DFT (PBEsol) run on P₂ScTa (P3̄m1, No. 164), +3% biaxial strain parallel to (0001) finished: lattice parameter a = 3.713 Å, c lattice constant = 11.76 Å, crystal density = 6.806 g/cm³, mean distance to the closest neighbouring atom = 2.559 Å, min. Sc–1NN distance = 2.591 Å, longest Sc–X distance (X = first-shell neighbor) = 2.708 Å
TPSS run on CSi₃ (P3m1, No. 156) finished: volume per atom = 14.7 Å³ per atom
DFT-LDA run on HfMoTe₄ (P6̄m2, No. 187) (remark: doubtful: it includes the strain energy of another functional's geometry) finished: formation energy from the elements = -0.44 eV per atom
DFT-LDA run on Ca₃CdCl₁₂Rb₄ (Im3̄m, No. 229), -0.75% uniaxial strain parallel to [001] finished: calculated energy gap = 4.43 eV